DFT results

formula	symmetry	system	method	result
Mn2 O5 W1	C2/c	-	r2SCAN+U	crystal density 6.46 g cm⁻³; decomposition energy (negative if stable) 51 meV atom⁻¹
C1 Ta1 Ti2	P21/m	no spin	r2SCAN meta-GGA	crystal density 8.22 g cm⁻³; cohesive energy per atom 6.74 eV per atom; density of states at the Fermi energy 0.826 per eV per atom
YFe2AlC	Cmcm	-	r2SCAN meta-GGA	crystal density 5.54 g cm⁻³; decomposition energy (negative if stable) 97 meV atom⁻¹; cohesive energy per atom 5.18 eV per atom; density of states at the Fermi energy 0.34 per eV per atom
C2 Nb7	C2/m	-	r2SCAN meta-GGA	crystal density 7.99 g cm⁻³; decomposition energy (negative if stable) 68 meV atom⁻¹; cohesive energy per atom 7.02 eV per atom; density of states at the Fermi energy 0.61 per eV per atom